DFT results

According to r²SCAN+rVV10, monoclinic Na2TaNbO6 [C2] has an electron effective mass of 2.66 m_e.
According to DFT-r2SCAN, tetragonal CdZn3S2Te2 [P-4m2] has an electron effective mass of 0.13 m_e.